Calculated properties

crystal, symmetry, case, functional, remark, result
SrHg₂In₂, "I4/mmm, no. 139", lattice parameters set to SrHg₂Al₂ values, HSE12s, -, density of states within about 0.2 eV of the Fermi level 0.263 states/eV per atom
InGaAl2N4, P-42m, -, DFT (r2SCAN), without LO-TO splitting, highest zone-center phonon 691 cm⁻¹